Calculated properties

molybdenum (Mo) (space group Im-3m), Be replacing Mo at the coherent twin interface with (112) twin plane
functional: PBEsol on r2SCAN geometries
remark: not checked against measurements; the reference site may not be converged
ΔE_seg (site adjacent to the fault plane, nearest position, negative = segregation favored): 0.150 eV
segregation energy at the lowest-energy site near the fault (negative = bound): -0.149 eV

elemental tantalum (Ta) (space group Im-3m), Ru_Ta at the unstable stacking fault along the 1/2[1-11] slip path on (110)
functional: PBEsol on r2SCAN geometries
remark: not checked against measurements
ΔE_seg (site adjacent to the fault plane, nearest position, negative = segregation favored): 0.274 eV
segregation energy at the lowest-energy site near the fault (negative = bound): 0.016 eV

SiC (space group P63mc), Sn on Si's site at the single Shockley stacking fault (3,1) on (0001), 4H polytype, Zhdanov numbers counted towards the Si face, charge 0
functional: HSE06 on r2SCAN geometries (VASP)
remark: not checked against measurements
segregation energy E_seg from a hexagonal site in the bulk to the site nearest the stacking-fault plane (negative values indicate attraction): 0.043 eV
segregation energy at the most stable site near the fault (relative to the bulk hexagonal site, negative if bound): -0.002 eV

gallium(III) antimonide (GaSb) (space group F-43m), N substituting for Sb at the (110) antiphase boundary, in the q = 0 charge state
functional: HSE06 on r2SCAN geometries (VASP)
remark: not checked against measurements
ΔE_seg (site adjacent to the fault plane, nearest position, negative = segregation favored): 0.323 eV
segregation energy at the lowest-energy site near the fault (negative = bound): -0.074 eV

Ag (space group Fm-3m), Cr on Ag's site at the intrinsic stacking fault on (111)
functional: r²SCAN
remark: not checked against measurements
ΔE_seg (site adjacent to the fault plane, nearest position, negative = segregation favored): 0.007 eV
segregation energy at the lowest-energy site near the fault (negative = bound): 0.001 eV

cadmium(II) telluride (CdTe) (space group F-43m), Hg substituting for Cd at an intrinsic stacking fault (ISF) on (111), in the q = 0 charge state
functional: PBEsol on r2SCAN geometries
remark: not checked against measurements
ΔE_seg (site adjacent to the fault plane, nearest position, negative = segregation favored): 0.006 eV
segregation energy at the lowest-energy site near the fault (negative = bound): 0.002 eV

gallium mononitride (GaN) (space group P63mc), H interstitial at the (10-10) IDB* inversion domain boundary, in the q = +1 charge state
functional: PBEsol on r2SCAN geometries
remark: not checked against measurements
defect–fault interaction energy at the energetically preferred fault site, negative if attractive: -0.546 eV

elemental ruthenium (Ru) (space group P63/mmc), Ga substituting for Ru at the I1 intrinsic stacking fault on (0001)
functional: PBEsol on r2SCAN geometries
remark: not checked against measurements; the reference site may not be converged
ΔE_seg (site adjacent to the fault plane, nearest position, negative = segregation favored): -0.305 eV

Au (space group Fm-3m), Ni on Au's site at the intrinsic stacking fault on (111)
functional: PBEsol on r2SCAN geometries
remark: not checked against measurements; this method finds another magnetic state
ΔE_seg (site adjacent to the fault plane, nearest position, negative = segregation favored): 0.078 eV
segregation energy at the lowest-energy site near the fault (negative = bound): 0.005 eV

wolfram (W) (space group Im-3m), Mg replacing W at the coherent twin interface with (112) twin plane
functional: RPBE on r2SCAN geometries
remark: not checked against measurements; the reference site may not be converged
ΔE_seg (site adjacent to the fault plane, nearest position, negative = segregation favored): 0.075 eV
segregation energy at the lowest-energy site near the fault (negative = bound): -0.116 eV

hafnium metal (Hf) (space group P63/mmc), He_i at the I2 fault lying in the (0001) plane
functional: r²SCAN
remark: not checked against measurements
defect–fault interaction energy at the energetically preferred fault site, negative if attractive: -0.376 eV

zinc monoselenide (ZnSe) (space group F-43m), I replacing Se at the coherent twin interface with (111) twin plane, rotational twin, charge state +1
functional: HSE06 on r2SCAN geometries
remark: not checked against measurements
dopant segregation energy at the site closest to the fault plane, taken from the side of the polar fault with the lower dopant energy, negative values meaning segregation is favored: -0.008 eV

elemental silicon (Si) (space group Fd-3m), substitutional S on the Si site at the (111) extrinsic stacking fault, in the q = 0 charge state
functional: PBEsol on rescaled r2SCAN geometries (VASP)
remark: not checked against measurements
ΔE_seg (site adjacent to the fault plane, nearest position, negative = segregation favored): -0.070 eV
segregation energy at the lowest-energy site near the fault (negative = bound): -0.094 eV

gallium monoarsenide (GaAs) (space group F-43m), substitutional P on the As site at the (111) extrinsic stacking fault, in the q = 0 charge state
functional: PBEsol on rescaled r2SCAN geometries (VASP)
remark: not checked against measurements
ΔE_seg (site adjacent to the fault plane, nearest position, negative = segregation favored): -0.001 eV

copper (Cu) (space group Fm-3m), B interstitial at the (111) CTB
functional: r²SCAN
remark: not checked against measurements
defect–fault interaction energy at the energetically preferred fault site, negative if attractive: -0.071 eV

metallic rhodium (Rh) (space group Fm-3m), Re_Rh at the unstable stacking fault along the 1/6[11-2] slip path on (111)
functional: r²SCAN
remark: not checked against measurements
ΔE_seg (site adjacent to the fault plane, nearest position, negative = segregation favored): 0.102 eV
segregation energy at the lowest-energy site near the fault (negative = bound): -0.106 eV
change in fault energy per 1% of sites, estimated for a dilute random solid solution: -0.4 mJ/m²

Mo-substituted IrSi(011) (Si-terminated, one Si → Mo, site depth 1.5 Å), axes chosen so that b < a < c
functional: r2SCAN+rVV10 on rescaled rev-vdW-DF2 geometries
remark: the same calculation in rev-vdW-DF2 missed its lab check on pure metals; a whole plane shifted sideways, so it may depend on the slab's size; reference state: a whole plane shifted sideways, so it may depend on the slab's size
seg. energy (ref. like site at depth 4.5 Å, negative favors this site): -0.02 eV

ruthenium monoaluminide (RuAl) (space group Pm-3m), substitutional Ge on the Ru site at the [001](110) unstable stacking fault
functional: PBEsol on r2SCAN geometries
remark: not checked against measurements; the straight path's top, though a path that relaxes sideways is lower
ΔE_seg (site adjacent to the fault plane, nearest position, negative = segregation favored): -0.013 eV
segregation energy at the lowest-energy site near the fault (negative = bound): 0.008 eV

indium monophosphide (InP) (space group F-43m), Sc substituting for In at an intrinsic stacking fault (ISF) on (111), in the q = 0 charge state
functional: HSE06 on r2SCAN geometries (VASP)
remark: not checked against measurements
ΔE_seg (site adjacent to the fault plane, nearest position, negative = segregation favored): -0.053 eV

scandium trialuminide (Al3Sc) (space group Pm-3m), Cr_Sc at the (111) SISF, displacement vector 1/3[-1-12]
functional: r²SCAN
remark: not checked against measurements; the reference site may not be converged
ΔE_seg (site adjacent to the fault plane, nearest position, negative = segregation favored): -0.188 eV
change in fault energy per 1% of sites, estimated for a dilute random solid solution: -2.6 mJ/m²

single I-for-Ti substitution 2.8 Å deep in the Si/Ti-terminated C54-TiSi2(131) slab, axis convention a < b < c, I relaxes away from the substitutional site
functional: RPBE on rescaled rev-vdW-DF2 geometries
remark: the same calculation in rev-vdW-DF2 missed its lab check on pure metals; a host atom moved far off its site; metastable, as a structure with a displaced host atom lies over 1 eV lower; reference state: metastable, as a structure with a displaced host atom lies lower
seg. energy (ref. like site at depth 4.6 Å, negative favors this site): -0.48 eV

indium monoantimonide (InSb) (space group F-43m), Mg substituting for In at an intrinsic stacking fault (ISF) on (111), in the q = -1 charge state
functional: r2SCAN (VASP)
remark: not checked against measurements; uncertain by about 0.005 eV from the potential step across the fault
dopant segregation energy at the site closest to the fault plane, taken from the side of the polar fault with the lower dopant energy, negative values meaning segregation is favored: 0.000 eV
minimum segregation energy over sites near the planar fault, for the side of the polar fault on which the defect has the lower energy, negative if bound to the fault: -0.009 eV

Ag_Co in CoSi(100) (Co/Si-terminated, site depth 0.9 Å), Ag moves off-site on relaxation
functional: rev-vdW-DF2
remark: this method missed its lab check on pure metals
seg. energy (ref. like site at depth 4.3 Å, negative favors this site): -1.60 eV

C-substituted NiSi2(111) (Si-terminated, one Si → C, site depth 3.0 Å), C moves off-site on relaxation
functional: RPBE on rescaled rev-vdW-DF2 geometries
remark: the same calculation in rev-vdW-DF2 missed its lab check on pure metals; a whole plane shifted sideways, so it may depend on the slab's size; reference state: a whole plane shifted sideways, so it may depend on the slab's size
seg. energy (ref. like site at depth 4.6 Å, negative favors this site): -0.12 eV